ωB97X-D3(BJ) predicts that gas-phase NH3 activation by CuCl through oxidative addition to yield CuH(NH2)Cl has a Hirshfeld partial charge on the Cu atom of the first reactant of 0.42 e, a length of the reacting N–H bond in the second reactant of 1.01 Å, a MBO of the reacting N–H bond in reactant 2 of 1.00 and a Hirshfeld (stockholder) charge of nitrogen in the second reactant of -0.33 e.